r²SCAN+U gives YTiSi2O7 (C2) a mean Bader atomic volume of yttrium of 12.7 Å³, a mean Bader atomic volume of titanium of 8.7 Å³, a mean Bader atomic volume of silicon of 2.8 Å³ and a mean Bader atomic volume of oxygen of 14.8 Å³. r²SCAN shifted to the HSE06 gap predicts that ScAlCO (R-3m) has a real part of the refractive index at 589 nm with the electric field perpendicular to c of 2.92 and a refractive index at 589 nm for light polarized along c of 2.76. r2SCAN predicts that olivine-type Ca2SiS4 has a bulk modulus B_0 of 46 GPa. r2SCAN gives Li13P4N10Cl3 (Fm-3m) a bulk modulus B_0 of 73 GPa. r²SCAN+U gives Na2MgMnO4 (P2/m) a bulk modulus B_0 of 123 GPa. r2SCAN gives Sr2MgPt2Sn3 (Cm) a stiffness coefficient c44 of 57.8 GPa, a stiffness coefficient c55 of 31.4 GPa, a stiffness coefficient c66 of 30.7 GPa, a stiffness coefficient c15 of -2.6 GPa, a stiffness coefficient c25 of 5.1 GPa and a stiffness coefficient c35 of -0.8 GPa. r2SCAN gives Ba3MgSn (P2_1/c) a DOS at E_F with SOC of 0.59 per eV per atom. r2SCAN gives HgHfF6 (R-3) a d_NN(Hf–F) of 2.00 angstrom and a d_NN(Hg–F) of 2.30 angstrom. r²SCAN+rVV10 gives C22H13ClN2 (P-1) a mean Bader atomic volume of carbon of 10.6 Å³, a mean Bader atomic volume of hydrogen of 6.7 Å³, a mean Bader atomic volume of nitrogen of 15.5 Å³ and a mean Bader atomic volume of chlorine of 30.9 Å³. r2SCAN predicts that Ti2AlSi3 (Amm2) has a mean imaginary part of the interband dielectric function from 800 to 2500 nm of 28. r2SCAN predicts that NaTlZnF6 (P-31c) has a r2SCAN E_g w/o SOC of 3.29 eV. r2SCAN gives Ni5GeP2 (Immm) a stiffness coefficient c11 of 240 GPa, a stiffness coefficient c12 of 151 GPa, a stiffness coefficient c13 of 139 GPa, a stiffness coefficient c22 of 234 GPa, a stiffness coefficient c23 of 140 GPa and a stiffness coefficient c33 of 285 GPa. r2SCAN gives TlSnSbO6 (P4_2nm) a ΔH_f of -1.43 eV per atom. r2SCAN gives MoMn4Ru (F-43m) a mean atoms-in-molecules (AIM) charge on Mo of 0.33 e, a mean atoms-in-molecules (AIM) charge on Mn of 0.08 e and a mean atoms-in-molecules (AIM) charge on Ru of -0.66 e. r²SCAN+U gives Fe3CrV2(PO4)6 (P1) a V/N of 11.8 Å3/atom. r²SCAN+rVV10 predicts that Y2CBr2 (R-3m) has an electron mass m* in the basal (ab) plane of 0.38 m0 and an effective electron mass in the c direction of 18 m0.